At the r2SCAN molecular dynamics level, the recoil ejection of Cl from the surface of Cl-modified Mo(100) (20.2 Cl nm⁻² added to the bare surface) (PKA: Cl with 1 Cl–Mo bond to the surface, depth from topmost atom: 2.27 Å, direction: outward normal, cell: 0.79 nm², temperature: 0 K) (remark: not checked against measurements) shows an outward kinetic energy left to the Cl once it has escaped (estimated after a recoil of 5.484 eV) of 0.43 eV.